{"compound": "cubic Ru (ruthenium)", "space_group": "Fm-3m", "system": "uniaxial tension along [111] superimposed on a constant hydrostatic tensile stress of 2 GPa, other stress components relaxed, stress and strain relative to the hydrostatic state", "method": "r2SCAN meta-GGA", "remark": "past the first instability in r2SCAN", "σ_true (tension, ε = 5%) [GPa]": 25.4, "σ_true (tension, ε = 7.5%) [GPa]": 34.7, "σ_true (tension, ε = 10%) [GPa]": 41.6, "σ_true (tension, ε = 12.5%) [GPa]": 46.4, "σ_true (tension, ε = 15%) [GPa]": 49.2, "σ_true (tension, ε = 17.5%) [GPa]": 50.3}
{"compound": "tetragonal SnO (tin monoxide)", "space_group": "P4/nmm", "system": "litharge structure, in tension along [001], other stresses relaxed", "method": "r2SCAN+rVV10", "σ_true (tension, ε = 13.8%) [GPa]": 1.98, "σ_true (tension, ε = 15%) [GPa]": 1.97, "σ_true (tension, ε = 17.5%) [GPa]": 1.96, "σ_true (tension, ε = 20%) [GPa]": 1.92}
{"compound": "cubic Ta (tantalum)", "space_group": "Im-3m", "system": "under uniaxial tension along [111], all other stress components relaxed", "method": "r2SCAN meta-GGA", "remark": "the structure may change to another form before the highest stress; past the first instability in r2SCAN", "σ_true (tension, ε = 20%) [GPa]": 21.7}
{"compound": "Cu", "space_group": "Fm-3m", "system": "ordered alloy with Al on 1 of 16 Cu sites, neutral Cu15Al cell of symmetry Im-3m, in tension along [110], other stresses relaxed", "method": "RPBE", "σ_true (tension, ε = 1%) [GPa]": 1.19, "σ_true (tension, ε = 2.5%) [GPa]": 2.50, "σ_true (tension, ε = 5%) [GPa]": 3.90, "σ_true (tension, ε = 6.2%) [GPa]": 4.23, "σ_true (tension, ε = 7.5%) [GPa]": 4.27, "σ_true (tension, ε = 8.1%) [GPa]": 4.22}
{"compound": "NaCl", "space_group": "Fm-3m", "system": "in tension along [100], other stresses relaxed", "method": "r2SCAN meta-GGA", "remark": "past the first instability in r2SCAN", "σ_true (tension, ε = 10.6%) [GPa]": 3.00, "σ_true (tension, ε = 11.2%) [GPa]": 3.06, "σ_true (tension, ε = 11.9%) [GPa]": 3.11, "σ_true (tension, ε = 12.5%) [GPa]": 3.15, "σ_true (tension, ε = 13.1%) [GPa]": 3.19, "σ_true (tension, ε = 13.8%) [GPa]": 3.19}
{"compound": "orthorhombic PdSi (palladium monosilicide)", "space_group": "Pnma", "system": "MnP-type phase, cell edges b < a < c, stretched along [100] with zero transverse and shear stresses", "method": "DFT (PBEsol)", "remark": "past the first instability in r2SCAN", "σ_true (tension, ε = 23.1%) [GPa]": 14.3, "σ_true (tension, ε = 23.8%) [GPa]": 13.8, "σ_true (tension, ε = 25%) [GPa]": 11.1}
{"compound": "hexagonal Ge3N4 (germanium nitride)", "space_group": "P63/m", "system": "isostructural with β-Si3N4, [10-10] tensile strain under uniaxial stress conditions", "method": "r2SCAN meta-GGA", "σ_true (tension, ε = 15%) [GPa]": 34.5, "σ_true (tension, ε = 17.5%) [GPa]": 38.7, "σ_true (tension, ε = 20%) [GPa]": 41.7, "σ_true (tension, ε = 22.5%) [GPa]": 43.3}
{"compound": "orthorhombic IrSi (iridium monosilicide)", "space_group": "Pnma", "system": "MnP-type phase, cell edges b < a < c, stretched along [010] with zero transverse and shear stresses", "method": "RPBE", "σ_true (tension, ε = 15%) [GPa]": 10.2}
{"compound": "Mo (molybdenum)", "space_group": "Im-3m", "system": "ordered Ru-for-Mo substitution (1 per 16 Mo sites), Mo15Ru cell in Pm-3m, no net charge, uniaxial-stress tension in [100], other stress components zero", "method": "r2SCAN meta-GGA", "σ_true (tension, ε = 12.5%) [GPa]": 27.9, "σ_true (tension, ε = 13.8%) [GPa]": 27.4, "σ_true (tension, ε = 15%) [GPa]": 26.0}
{"compound": "cubic BaSnO3 (barium stannate)", "space_group": "Pm-3m", "system": "cubic perovskite, [111] uniaxial-stress tensile loading, transverse and shear stresses relaxed", "method": "RPBE", "remark": "past the first instability in r2SCAN", "σ_true (tension, ε = 12.5%) [GPa]": 19.4, "σ_true (tension, ε = 15%) [GPa]": 21.8, "σ_true (tension, ε = 17.5%) [GPa]": 23.7, "σ_true (tension, ε = 20%) [GPa]": 25.1, "σ_true (tension, ε = 22.5%) [GPa]": 26.3, "σ_true (tension, ε = 25%) [GPa]": 27.4}
{"compound": "cubic NbN (niobium nitride)", "space_group": "Fm-3m", "system": "uniaxial tension along [111] superimposed on a constant hydrostatic tensile stress of 2 GPa, other stress components relaxed, stress and strain relative to the hydrostatic state", "method": "RPBE", "remark": "in r2SCAN the structure is unstable, or nearly so, even before it's strained", "σ_true (tension, ε = 15%) [GPa]": 23.8, "σ_true (tension, ε = 17.5%) [GPa]": 30.1, "σ_true (tension, ε = 20%) [GPa]": 36.9, "σ_true (tension, ε = 22.5%) [GPa]": 44.1, "σ_true (tension, ε = 25%) [GPa]": 51.1, "σ_true (tension, ε = 27.5%) [GPa]": 57.7}
{"compound": "cubic PtAl2 (platinum dialuminide)", "space_group": "Fm-3m", "system": "fluorite structure, uniaxial tension along [210], all other stress components relaxed", "method": "r2SCAN meta-GGA", "remark": "past the first instability in r2SCAN", "σ_true (tension, ε = 25%) [GPa]": 24.9, "σ_true (tension, ε = 27.5%) [GPa]": 26.3, "σ_true (tension, ε = 30%) [GPa]": 27.2, "σ_true (tension, ε = 32.5%) [GPa]": 27.6, "σ_true (tension, ε = 35%) [GPa]": 27.3, "σ_true (tension, ε = 37.5%) [GPa]": 26.1}
{"compound": "NbAl3", "space_group": "I4/mmm", "system": "D022 structure, in uniaxial strain normal to (110), lateral lattice held", "method": "DFT (PBEsol)", "σ_true (tension, ε = 18%) [GPa]": 26.6, "σ_true (tension, ε = 21%) [GPa]": 27.2, "σ_true (tension, ε = 24%) [GPa]": 27.2, "σ_true (tension, ε = 27%) [GPa]": 26.6}
{"compound": "cubic AlAs (aluminum arsenide)", "space_group": "F-43m", "system": "under uniaxial tension along [210], all other stress components relaxed", "method": "r2SCAN meta-GGA", "σ_true (tension, ε = 30%) [GPa]": 16.9}
{"compound": "cubic VN (vanadium nitride)", "space_group": "Fm-3m", "system": "under uniaxial tension along [110], all other stress components relaxed", "method": "r2SCAN meta-GGA", "remark": "in r2SCAN the structure is unstable, or nearly so, even before it's strained", "σ_true (tension, ε = 30%) [GPa]": 54.7, "σ_true (tension, ε = 32.5%) [GPa]": 56.0, "σ_true (tension, ε = 35%) [GPa]": 57.0, "σ_true (tension, ε = 37.5%) [GPa]": 57.3, "σ_true (tension, ε = 40%) [GPa]": 57.5, "σ_true (tension, ε = 42.5%) [GPa]": 57.2}
{"compound": "tetragonal SiO2 (silica)", "space_group": "P42/mnm", "system": "rutile structure, uniaxial tensile stress along [001]", "method": "RPBE", "remark": "past the first instability in r2SCAN", "σ_true (tension, ε = 17.5%) [GPa]": 51.8, "σ_true (tension, ε = 20%) [GPa]": 53.7, "σ_true (tension, ε = 22.5%) [GPa]": 54.6, "σ_true (tension, ε = 25%) [GPa]": 54.8, "σ_true (tension, ε = 27.5%) [GPa]": 54.0, "σ_true (tension, ε = 30%) [GPa]": 52.8}
{"compound": "TaAl3", "space_group": "I4/mmm", "system": "D022 structure, in uniaxial strain normal to (001), lateral lattice held", "method": "RPBE", "σ_true (tension, ε = 1.2%) [GPa]": 3.11, "σ_true (tension, ε = 3%) [GPa]": 7.36, "σ_true (tension, ε = 6%) [GPa]": 13.4, "σ_true (tension, ε = 9%) [GPa]": 18.3, "σ_true (tension, ε = 12%) [GPa]": 22.0, "σ_true (tension, ε = 15%) [GPa]": 24.7}
{"compound": "InP", "space_group": "F-43m", "system": "ordered alloy with Bi on 1 of 8 P sites, neutral In8P7Bi cell of symmetry F-43m, in tension along [111], other stresses relaxed", "method": "DFT (PBEsol)", "σ_true (tension, ε = 15%) [GPa]": 10.4, "σ_true (tension, ε = 16%) [GPa]": 10.5, "σ_true (tension, ε = 17.5%) [GPa]": 10.3, "σ_true (tension, ε = 20%) [GPa]": 6.44}
{"compound": "GaN", "space_group": "P63mc", "system": "ordered alloy with Sc on 1 of 8 Ga sites, wurtzite structure, neutral Ga7ScN8 cell of symmetry P3m1, in tension along [0001], other stresses relaxed", "method": "DFT (PBEsol)", "σ_true (tension, ε = 1%) [GPa]": 2.71, "σ_true (tension, ε = 2.5%) [GPa]": 6.93, "σ_true (tension, ε = 5%) [GPa]": 13.8, "σ_true (tension, ε = 7.5%) [GPa]": 20.1, "σ_true (tension, ε = 10%) [GPa]": 25.5, "σ_true (tension, ε = 12.5%) [GPa]": 29.0}
{"compound": "SiC", "space_group": "F-43m", "system": "in tension along [210], other stresses relaxed", "method": "r2SCAN meta-GGA", "σ_true (tension, ε = 15%) [GPa]": 50.3, "σ_true (tension, ε = 17.5%) [GPa]": 54.7, "σ_true (tension, ε = 20%) [GPa]": 58.0, "σ_true (tension, ε = 22.5%) [GPa]": 60.0, "σ_true (tension, ε = 25%) [GPa]": 61.0, "σ_true (tension, ε = 27.5%) [GPa]": 61.4}
{"compound": "rhombohedral GeTe (germanium telluride)", "space_group": "R3m", "system": "polar rhombohedral structure, in uniaxial strain normal to (0001), lateral lattice held", "method": "DFT (PBEsol)", "σ_true (tension, ε = 15%) [GPa]": 3.69, "σ_true (tension, ε = 18%) [GPa]": 3.70, "σ_true (tension, ε = 21%) [GPa]": 3.60}
{"compound": "cubic GaSb (gallium antimonide)", "space_group": "F-43m", "system": "pulled along [111] under a steady isostatic pressure of 4 GPa, otherwise free to deform, stress and strain zeroed after pressurization", "method": "RPBE", "σ_true (tension, ε = 1%) [GPa]": 0.95, "σ_true (tension, ε = 2.5%) [GPa]": 2.38, "σ_true (tension, ε = 5%) [GPa]": 4.62, "σ_true (tension, ε = 7.5%) [GPa]": 6.63, "σ_true (tension, ε = 10%) [GPa]": 8.37, "σ_true (tension, ε = 12.5%) [GPa]": 9.77}
{"compound": "cubic CoAl (cobalt aluminide)", "space_group": "Pm-3m", "system": "under uniaxial strain perpendicular to (110), in-plane lattice parameters fixed", "method": "r2SCAN meta-GGA", "remark": "run without spin, though a magnetic state lies lower at the highest stress; past the first instability in r2SCAN", "σ_true (tension, ε = 15%) [GPa]": 35.6, "σ_true (tension, ε = 18%) [GPa]": 38.0, "σ_true (tension, ε = 21%) [GPa]": 39.3, "σ_true (tension, ε = 24%) [GPa]": 39.7, "σ_true (tension, ε = 27%) [GPa]": 39.4, "σ_true (tension, ε = 30%) [GPa]": 38.6}
{"compound": "cubic RuSi (ruthenium monosilicide)", "space_group": "Pm-3m", "system": "under uniaxial tension along [221], all other stress components relaxed", "method": "r2SCAN meta-GGA", "remark": "past the first instability in r2SCAN", "σ_true (tension, ε = 22.5%) [GPa]": 22.7, "σ_true (tension, ε = 25%) [GPa]": 22.6, "σ_true (tension, ε = 27.5%) [GPa]": 22.3, "σ_true (tension, ε = 30%) [GPa]": 21.9}
{"compound": "ZnSe", "space_group": "F-43m", "system": "in tension along [111], other stresses relaxed", "method": "RPBE", "σ_true (tension, ε = 1%) [GPa]": 0.86, "σ_true (tension, ε = 2.5%) [GPa]": 2.08, "σ_true (tension, ε = 5%) [GPa]": 3.99, "σ_true (tension, ε = 7.5%) [GPa]": 5.56, "σ_true (tension, ε = 10%) [GPa]": 6.60, "σ_true (tension, ε = 11.2%) [GPa]": 6.75}
{"compound": "cubic KTaO3 (KTO)", "space_group": "Pm-3m", "system": "cubic perovskite, [110] uniaxial-stress tensile loading, transverse and shear stresses relaxed", "method": "RPBE", "remark": "past the first instability in r2SCAN", "σ_true (tension, ε = 1%) [GPa]": 2.64, "σ_true (tension, ε = 2.5%) [GPa]": 6.51, "σ_true (tension, ε = 5%) [GPa]": 12.7, "σ_true (tension, ε = 7.5%) [GPa]": 18.4, "σ_true (tension, ε = 10%) [GPa]": 23.8, "σ_true (tension, ε = 12.5%) [GPa]": 28.8}
{"compound": "tetragonal W5Si3 (pentatungsten trisilicide)", "space_group": "I4/mcm", "system": "W5Si3 prototype, [100] tensile loading, all other stresses zero", "method": "DFT (PBEsol)", "σ_true (tension, ε = 15%) [GPa]": 24.7, "σ_true (tension, ε = 17.5%) [GPa]": 25.2, "σ_true (tension, ε = 20%) [GPa]": 25.1, "σ_true (tension, ε = 22.5%) [GPa]": 24.9, "σ_true (tension, ε = 25%) [GPa]": 24.9, "σ_true (tension, ε = 27.5%) [GPa]": 24.5}
{"compound": "tetragonal BaTiO3 (BTO)", "space_group": "P4mm", "system": "tetragonal perovskite, [111] uniaxial tensile stress, remaining stresses relaxed to zero", "method": "r2SCAN meta-GGA", "remark": "in r2SCAN the structure is unstable, or nearly so, even before it's strained", "σ_true (tension, ε = 8.1%) [GPa]": 11.9}
{"compound": "cubic Al (aluminum)", "space_group": "Fm-3m", "system": "pulled along [111] under a steady isostatic pressure of 8 GPa, otherwise free to deform, stress and strain zeroed after pressurization", "method": "r2SCAN meta-GGA", "remark": "past the first instability in r2SCAN", "σ_true (tension, ε = 17.5%) [GPa]": 18.0}
{"compound": "cubic Mo3Al", "space_group": "Pm-3n", "system": "Cr3Si prototype, [111] tensile loading, all other stresses zero", "method": "r2SCAN meta-GGA", "σ_true (tension, ε = 1%) [GPa]": 2.85, "σ_true (tension, ε = 2.5%) [GPa]": 6.92, "σ_true (tension, ε = 5%) [GPa]": 13.2, "σ_true (tension, ε = 7.5%) [GPa]": 18.7, "σ_true (tension, ε = 10%) [GPa]": 23.3, "σ_true (tension, ε = 12.5%) [GPa]": 27.2}
{"compound": "cubic CuPd", "space_group": "Pm-3m", "system": "under uniaxial tension along [100], all other stress components relaxed", "method": "r2SCAN meta-GGA", "σ_true (tension, ε = 1%) [GPa]": 0.54, "σ_true (tension, ε = 2.5%) [GPa]": 1.14}
{"compound": "Ge (germanium)", "space_group": "Fd-3m", "system": "ordered O-for-Ge substitution (1 per 16 Ge sites), neutral Imm2-Ge15O under uniaxial tensile stress along [111]", "method": "RPBE", "remark": "the cell distorts with no load, and only one orientation of that was followed", "σ_true (tension, ε = 1%) [GPa]": 0.86, "σ_true (tension, ε = 2.5%) [GPa]": 2.06, "σ_true (tension, ε = 5%) [GPa]": 3.96, "σ_true (tension, ε = 7.5%) [GPa]": 5.41, "σ_true (tension, ε = 10%) [GPa]": 6.55, "σ_true (tension, ε = 12.5%) [GPa]": 7.46}